| formula | symmetry | system | method | isotropic ¹¹B hyperfine coupling a [MHz] | axial ¹¹B hyperfine coupling b (A∥ = a + 2b) [MHz] | quadrupole coupling eQVzz/h of ¹¹B [MHz] | net spin on the atom (in its Voronoi cell) [electrons] |
|---|---|---|---|---|---|---|---|
| BN | F-43m, no. 216 | native N interstitial (Nᵢ), charge +1, spin 1, about D2d symmetry, nucleus: B with 4 N at 1.56 to 1.59 Å, 3.85 Å from the atom with the most spin, mean of 4 alike | PBEsol on HSE06 geometries | -0.27 | 0.32 | 0.34 | 0.000 |